First-principles data

r2SCAN+rVV10//rev-vdW-DF2 predicts that AlCu4 (P213, no. 198) (remark: not checked against measurements) has a harmonic formation free energy at 200 °C of -0.126 eV per atom, a harmonic formation free energy at 300 °C of -0.127 eV per atom and a harmonic formation free energy at 400 °C of -0.128 eV per atom. optB88-vdW//rev-vdW-DF2 gives Mo8P5 (Pm, no. 6) (remark: not checked against measurements) a free energy of formation from the elements (solid Mo + black phosphorus) at 200 °C, harmonic approximation of -0.442 eV per atom, a free energy of formation from the elements (solid Mo + black phosphorus) at 300 °C, harmonic approximation of -0.440 eV per atom and a free energy of formation from the elements (solid Mo + black phosphorus) at 400 °C, harmonic approximation of -0.438 eV per atom. optB88-vdW//rev-vdW-DF2 predicts that TiBr2 (P-3m1, no. 164) (remark: not checked against measurements; has imaginary modes; open d shells are described poorly without a U) has a harmonic ΔG of formation from Ti(s) + Br2(g) at 200 °C and 1 bar Br2 of -1.069 eV per atom, a harmonic ΔG of formation from Ti(s) + Br2(g) at 300 °C and 1 bar Br2 of -1.014 eV per atom and a harmonic ΔG of formation from Ti(s) + Br2(g) at 400 °C and 1 bar Br2 of -0.960 eV per atom. r2SCAN+rVV10//rev-vdW-DF2 predicts that anti-bixbyite Zn3N2 (remark: not checked against measurements) has a harmonic ΔG of formation from Zn(s) + N2(g) at 200 °C and 1 bar N2 of 0.108 eV per atom, a harmonic ΔG of formation from Zn(s) + N2(g) at 300 °C and 1 bar N2 of 0.145 eV per atom and a harmonic ΔG of formation from Zn(s) + N2(g) at 400 °C and 1 bar N2 of 0.182 eV per atom. optB88-vdW//rev-vdW-DF2 gives β-brass (CuZn) (Pm-3m) (remark: not checked against measurements; has imaginary modes) a harmonic formation free energy at 200 °C of -0.082 eV per atom, a harmonic formation free energy at 300 °C of -0.083 eV per atom and a harmonic formation free energy at 400 °C of -0.084 eV per atom. optB88-vdW//rev-vdW-DF2 predicts that MnP-type IrSi (Pnma) (remark: not checked against measurements; has imaginary modes) has a harmonic formation free energy at 200 °C of -0.613 eV per atom, a harmonic formation free energy at 300 °C of -0.615 eV per atom and a harmonic formation free energy at 400 °C of -0.617 eV per atom. rev-vdW-DF2 predicts that Sc7Cl10 (C2/m, no. 12) (remark: not checked against measurements; has imaginary modes; open d shells are described poorly without a U) has a harmonic ΔG of formation from Sc(s) + Cl2(g) at 200 °C and 1 bar Cl2 of -1.635 eV per atom, a harmonic ΔG of formation from Sc(s) + Cl2(g) at 300 °C and 1 bar Cl2 of -1.588 eV per atom and a harmonic ΔG of formation from Sc(s) + Cl2(g) at 400 °C and 1 bar Cl2 of -1.542 eV per atom. RPBE//rev-vdW-DF2 predicts that Sc5Si3 (P63/mcm) (remark: not checked against measurements) has a harmonic formation free energy at 200 °C of -0.745 eV per atom, a harmonic formation free energy at 300 °C of -0.744 eV per atom and a harmonic formation free energy at 400 °C of -0.742 eV per atom. r2SCAN+rVV10//rev-vdW-DF2 predicts that VF5 (Pnma, no. 62) (remark: not checked against measurements; has imaginary modes) has a harmonic ΔG of formation from V(s) + F2(g) at 200 °C and 1 bar F2 of -2.619 eV per atom, a harmonic ΔG of formation from V(s) + F2(g) at 300 °C and 1 bar F2 of -2.556 eV per atom and a harmonic ΔG of formation from V(s) + F2(g) at 400 °C and 1 bar F2 of -2.493 eV per atom. optB88-vdW//rev-vdW-DF2 gives Ru2B3 (P63/mmc) (remark: not checked against measurements) a harmonic formation free energy at 200 °C of -0.299 eV per atom, a harmonic formation free energy at 300 °C of -0.299 eV per atom and a harmonic formation free energy at 400 °C of -0.299 eV per atom. RPBE//rev-vdW-DF2 gives AlBr3 (P21/c, no. 14) (remark: not checked against measurements) a harmonic ΔG of formation from Al(s) + Br2(g) at 200 °C and 1 bar Br2 of -0.829 eV per atom, a harmonic ΔG of formation from Al(s) + Br2(g) at 300 °C and 1 bar Br2 of -0.775 eV per atom and a harmonic ΔG of formation from Al(s) + Br2(g) at 400 °C and 1 bar Br2 of -0.722 eV per atom. r2SCAN+rVV10//rev-vdW-DF2 predicts that Ti7O13 (P-1, no. 2) (remark: not checked against measurements; has imaginary modes; open d shells are described poorly without a U) has a harmonic ΔG of formation from Ti(s) + O2(g) at 200 °C and 1 bar O2 of -3.058 eV per atom, a harmonic ΔG of formation from Ti(s) + O2(g) at 300 °C and 1 bar O2 of -2.998 eV per atom and a harmonic ΔG of formation from Ti(s) + O2(g) at 400 °C and 1 bar O2 of -2.939 eV per atom. optB88-vdW//rev-vdW-DF2 gives Pd7P3 (R-3) (remark: not checked against measurements; counts from a falsely ferromagnetic state of an element) a free energy of formation from the elements (solid Pd + black phosphorus) at 200 °C, harmonic approximation of -0.440 eV per atom, a free energy of formation from the elements (solid Pd + black phosphorus) at 300 °C, harmonic approximation of -0.444 eV per atom and a free energy of formation from the elements (solid Pd + black phosphorus) at 400 °C, harmonic approximation of -0.448 eV per atom. rev-vdW-DF2 gives RhBr3 (C2/m, no. 12) (remark: not checked against measurements; has imaginary modes) a harmonic ΔG of formation from Rh(s) + Br2(g) at 200 °C and 1 bar Br2 of -0.345 eV per atom, a harmonic ΔG of formation from Rh(s) + Br2(g) at 300 °C and 1 bar Br2 of -0.283 eV per atom and a harmonic ΔG of formation from Rh(s) + Br2(g) at 400 °C and 1 bar Br2 of -0.221 eV per atom. optB88-vdW//rev-vdW-DF2 predicts that Ti3P-type Ta3Si (remark: not checked against measurements) has a harmonic formation free energy at 200 °C of -0.351 eV per atom, a harmonic formation free energy at 300 °C of -0.347 eV per atom and a harmonic formation free energy at 400 °C of -0.343 eV per atom. RPBE//rev-vdW-DF2 gives hexagonal WC (P-6m2) (remark: not checked against measurements) a harmonic formation free energy at 200 °C of -0.129 eV per atom, a harmonic formation free energy at 300 °C of -0.127 eV per atom and a harmonic formation free energy at 400 °C of -0.125 eV per atom.